[PBEsol] cubic SnTi₃ in No. 225: frequency of the lowest Γ-point optical mode (negative values denote imaginary frequencies) = 159.5 1/cm
[AM05] rock-salt zirconium mononitride, +2.4% biaxial strain in the (001) plane: frequency of the lowest Γ-point optical mode (negative values denote imaginary frequencies) = 434.9 1/cm
[PBEsol] Li2MgSn in P63/mmc: frequency of the lowest Γ-point optical mode (negative values denote imaginary frequencies) = 31.30 1/cm
[GFN1-xTB (tight binding)] Si in C2/m, +1.6% biaxial strain in the (001) plane, other dimensions held: frequency of the lowest Γ-point optical mode (negative values denote imaginary frequencies) = 93.03 1/cm
[revPBE] orthorhombic BTO, +2.4% biaxial strain in the (100) plane, other dimensions held: frequency of the lowest Γ-point optical mode (negative values denote imaginary frequencies) = 71.07 1/cm
[SevenNet-l3i5 (machine-learned potential)] monoclinic Sn₂AuPdAg₄ in No. 6: frequency of the lowest Γ-point optical mode (negative values denote imaginary frequencies) = 43.91 1/cm
[PBE] tetragonal Ge₃SSe₂ in No. 139: frequency of the lowest Γ-point optical mode (negative values denote imaginary frequencies) = -121.5 1/cm
[SevenNet-0 (machine-learned potential)] monoclinic ordered CdGe₀.₅Si₀.₅N₂ in No. 7: frequency of the lowest Γ-point optical mode (negative values denote imaginary frequencies) = 86.04 1/cm